Pca2_1 HfO2 (100) slab in vacuum (6 cation layers), polar axis ∥ c, uncapped, with in-plane lattice relaxation, areas quoted as cut by r2SCAN+rVV10 (remark: not checked against measurements; the film left that phase as it relaxed, and what it became depends on the search) → mean QTAIM charge of the cations in cation plane 1 from the surface (top and bottom averaged) 2.60 e, mean QTAIM charge of the cations in cation plane 2 from the surface (top and bottom averaged) 2.64 e, mean QTAIM charge of the cations in cation plane 3 from the surface (top and bottom averaged) 2.65 e
Pca2_1 ZrO2 (101) slab in vacuum (6 cation layers), polar along c, 1×2 lateral cell, O²⁻ excess on the positive face and equal deficit on the negative face, each 1 per 74 Å² by r2SCAN+rVV10 (remark: not checked against measurements) → average net cation charge from Bader analysis in cation layer 1, counted from the face with positive bound charge 2.59 e, average net cation charge from Bader analysis in cation layer 2, counted from the face with positive bound charge 2.65 e, average net cation charge from Bader analysis in cation layer 3, counted from the face with positive bound charge 2.68 e, average net cation charge from Bader analysis in cation layer 4, counted from the face with positive bound charge 2.68 e, average net cation charge from Bader analysis in cation layer 5, counted from the face with positive bound charge 2.67 e, average net cation charge from Bader analysis in cation layer 6, counted from the face with positive bound charge 2.60 e